Computed values

PET-OMat-S (machine-learned potential) predicts that the (110) surface of tetragonal IrCoPtAl [P4mm] (film thickness 3.9 Å) has a surface energy γ of 1.93 J/m2. r²SCAN+D4 gives the (11-20) surface of Tl3OAt [P63/mmc] (10.8 Å film) a surface energy γ of 0.23 J/m2. r²SCAN+D3(BJ)-ATM gives the (10-11) surface of hcp Ru (film thickness 6.1 Å) a surface energy γ of 3.47 J/m2. BLYP gives the (001) surface of monoclinic VB3 [C2/m] (film thickness 11.0 Å) (remark: doubtful: it includes the strain energy of another functional's geometry) a surface energy γ of 2.67 J/m2. r²SCAN+D3(BJ)-ATM gives the (11-20) surface of rhombohedral InGa2B2P5 [R3m] (film thickness 5.4 Å) (remark: doubtful: the cells may differ in a second way, such as a distortion that only some of them made, so their differences needn't come from the stated change) a surface energy γ of 0.67 J/m2. HSE06 gives the (010) surface of monoclinic La2CoMnO6 (film thickness 8.1 Å) a surface energy γ of 1.23 J/m2. HSE06 gives the (100) surface of NbFeNi2 [I4/mmm] (3.6 Å film) (remark: doubtful: it includes the strain energy of another functional's geometry) a surface energy γ of 2.28 J/m2. LDA gives the (101) surface of Ra2TeF2 [I4/mmm] (8.5 Å film) (remark: doubtful: it includes the strain energy of another functional's geometry) a surface energy γ of 0.51 J/m2. r²SCAN+SOC predicts that the (11-20) surface of BaMgCu2 [R-3m] (9.0 Å film) has a surface energy γ of 0.70 J/m2. r2SCAN predicts that the (010) surface of orthorhombic Ru3CuAl6 [Amm2] (film thickness 6.5 Å) has a surface energy γ of 1.72 J/m2. EAM (force field) gives the (11-20) surface of hcp Au [P63/mmc] (film thickness 8.6 Å) a surface energy γ of 0.96 J/m2. In the lab, Au (Fm-3m) shows a mean surface energy of 1.39 J/m² (at the melting point). HISS gives the (11-20) surface of rhombohedral CaSb [R3m] (film thickness 4.8 Å) (remark: doubtful: it includes the strain energy of another functional's geometry) a surface energy γ of 0.66 J/m2. SevenNet-l3i5 (machine-learned potential) predicts that the (100) surface of tetragonal InBi [P4/nmm] (film thickness 9.8 Å) has a surface energy γ of 0.27 J/m2. HSE06 gives the (10-10) surface of rhombohedral V3Cr3Ge2 [R32] (film thickness 7.5 Å) (remark: doubtful: it includes the strain energy of another functional's geometry) a surface energy γ of 2.81 J/m2. HSE06 gives the (11-20) surface of hexagonal BaNiO3 [P63mc] (film thickness 8.4 Å) (remark: doubtful: it includes the strain energy of another functional's geometry) a surface energy γ of 0.94 J/m2. r²SCAN+SOC predicts that the (100) surface of PuAl4 [Imma] (4.4 Å film) (remark: not the ground state; doubtful: it includes the strain energy of another functional's geometry) has a surface energy γ of 1.28 J/m2. PBEsol gives the (110) surface of tetragonal FeCo5Al4 [P4/mmm] (film thickness 8.0 Å) a surface energy γ of 2.45 J/m2. r²SCAN+SOC gives the (010) surface of NbSi2C3 [Imm2] (9.7 Å film) a surface energy γ of 1.88 J/m2. r²SCAN+rVV10 predicts that the (110) surface of tetragonal NbNiAl2 [P4/mmm] (film thickness 6.0 Å) has a surface energy γ of 2.19 J/m2. HSE06 gives the (010) surface of Mg2CdHgSe4 [Cm] (8.6 Å film) a surface energy γ of 0.35 J/m2. r²SCAN+rVV10 predicts that the (100) surface of tetragonal Sr2IrNiO6 [I4/m] (film thickness 10.9 Å) (remark: doubtful: it includes the strain energy of another functional's geometry) has a surface energy γ of 1.74 J/m2. LDA predicts that the (110) surface of tetragonal ordered MgIn0.75Ga0.25 [P4/mmm] (film thickness 9.1 Å) (remark: doubtful: it includes the strain energy of another functional's geometry) has a surface energy γ of 0.73 J/m2. CHGNet 0.3.0 (machine-learned potential) gives the (100) surface of tetragonal ordered SnS0.2Se0.8 [I4/mmm] (film thickness 4.2 Å) a surface energy γ of 0.10 J/m2. PBEsol gives the (110) surface of orthorhombic Ag2SnTiS4 [Pmn21] (film thickness 10.5 Å) a surface energy γ of 0.14 J/m2. PET-MAD-S 1.6 (machine-learned potential) gives the (001) surface of tetragonal Sr2IrN2 [I4/mmm] (film thickness 6.2 Å) a surface energy γ of 0.68 J/m2. WC gives the (110) surface of tetragonal TiNb [P4/mmm] (film thickness 7.2 Å) (remark: doubtful: it includes the strain energy of another functional's geometry) a surface energy γ of 2.16 J/m2. r2SCAN predicts that the (010) surface of monoclinic Ga2Ge2O7 [P21/c] (film thickness 9.7 Å) has a surface energy γ of 1.06 J/m2. r2SCAN predicts that the (100) surface of tetragonal FrCuF3 [I4/mcm] (film thickness 6.6 Å) has a surface energy γ of 0.24 J/m2. rev-vdW-DF2 gives the (010) surface of monoclinic SnZnGe2O6 [C2/c] (film thickness 10.2 Å) (remark: doubtful: it includes the strain energy of another functional's geometry) a surface energy γ of 0.53 J/m2. SevenNet-0 (machine-learned potential) gives the (11-20) surface of AlB2 [P6/mmm] (7.5 Å film) a surface energy γ of 1.49 J/m2. PET-MAD-S 1.6 (machine-learned potential) gives the (101) surface of tetragonal Ca4InSb [P4/mmm] (film thickness 12.9 Å) a surface energy γ of 0.53 J/m2. HSE06 predicts that the (311) surface of L12 Pt3Sn (film thickness 3.6 Å) (remark: doubtful: it includes the strain energy of another functional's geometry) has a surface energy γ of 1.63 J/m2.